DFT results

crystal	symmetry	case	theory	remark	result
low-density amorphous InGaZnO$_{4}$ (5.53 g/cm³)	-	O atom (bonded to 2 In, 1 Ga and 1 Zn at 1.81 to 2.42 Å), defect-free, quenched sample 5	LAK on r2SCAN geometries	such values missed their lab check; a learned potential made the glass	quadrupole coupling C_Q of ¹⁷O 2.12 MHz
quartz (silica)	P3$_{2}$21, #154	Al substitutional on Si (Al$_{Si}$), charge 0, spin 1/2, about C1 symmetry, nucleus: Si with 4 O at 1.60 to 1.62 Å, 3.56 Å from the atom with the most spin	DD-PBE0 on HSE06 geometries	HSE06, which gave the structure, may spread the hole too far; the isotropic part lacks core polarization	isotropic ²⁹Si hyperfine coupling a 2.29 MHz; axial ²⁹Si hyperfine coupling b (A∥ = a + 2b) -0.37 MHz
monoclinic hafnium oxide	-	Mo substitutional on Hf (Mo$_{Hf}$), charge +1, spin 1/2, about C1 symmetry, nucleus: Hf with 7 O at 2.04 to 2.28 Å, 3.4 Å from the atom with the most spin	PBEsol on HSE06 geometries	hardly checked against measurements for such a metal; the isotropic part lacks core polarization	isotropic ¹⁷⁷Hf hyperfine coupling a 6.78 MHz; axial ¹⁷⁷Hf hyperfine coupling b (A∥ = a + 2b) 0.73 MHz